DFT results

Task: estimate the r²SCAN+SOC result for a (1 0 0)-oriented surface of BaGa3Al (I4mm) (13.6 Å film).
Answer: work function 3.5 eV